First-principles data

- gas-phase dissociation TiCp(NMe2)3 → TiCp(NMe2)2 + NMe2: B2GP-PLYP-D3(BJ)//ωB97X-D3(BJ) (remark: not checked against measurements) bond dissociation energy D_0 3.08 eV